DFT results

Within r2SCAN meta-GGA, MgMoN2 [P6_3/mmc] (pressure: 6 GPa) is found to have a (V − V0)/V0 of -2.131 %. Within r2SCAN meta-GGA, Al5P2As3 [I-4m2] (at 3 GPa) is found to have a (V − V0)/V0 of -3.368 %. Within r2SCAN meta-GGA, Co2NiGe2 [R3m] (pressure: 4 GPa) is found to have a (V − V0)/V0 of -2.169 %. CuGaI4 [I-4] (pressure: 0.5 GPa) was studied in HSE06 hybrid DFT, where its (V − V0)/V0 equals -6.940 %. Within r2SCAN meta-GGA, α-quartz SiO2 [P3221] (at 4.5 GPa) is found to have a (V − V0)/V0 of -8.828 %. ordered Cd0.25Hg0.75Te [R3m] (pressure: 2 GPa) was studied in r2SCAN meta-GGA, where its (V − V0)/V0 equals -4.349 %. H4GeNCl3 [R3] (at 0.5 GPa) was studied in HSE06+D3, where its (V − V0)/V0 equals -4.517 %. ordered In0.4Al0.6P0.2As0.8 [I-4m2] (pressure: 4 GPa) was studied in r2SCAN meta-GGA, where its (V − V0)/V0 equals -4.933 %. MgSe (magnesium selenide) [P4_2/mnm] (pressure: 1.5 GPa) was studied in HSE06 hybrid DFT, where its (V − V0)/V0 equals -3.196 %. Within GGA-PBEsol, BeZnS2 [P-4m2] (pressure: 6 GPa) is found to have a (V − V0)/V0 of -5.849 %. high-temperature Ru2Ge3 (pressure: 6 GPa) was studied in HSE06 hybrid DFT, where its (V − V0)/V0 equals -2.901 %. Within r2SCAN meta-GGA, ordered Mg0.5Zn0.5O [P-6m2] (pressure: 8 GPa) is found to have a (V − V0)/V0 of -4.719 %. Within r2SCAN meta-GGA, Ca2PtGaO6 [R-3] (pressure: 16 GPa) is found to have a (V − V0)/V0 of -7.369 %. Hf5BN4 [I4/m] (pressure: 1.5 GPa) was studied in r2SCAN meta-GGA, where its (V − V0)/V0 equals -0.579 %. Within r2SCAN+D3(BJ), ordered CrS1.5Se0.5 [P3m1] (pressure: 6 GPa) is found to have a (V − V0)/V0 of -9.574 %. ordered Sc0.5Ga0.25Al0.25N [P4/mmm] (pressure: 2.5 GPa) was studied in HSE06 hybrid DFT, where its (V − V0)/V0 equals -1.075 %.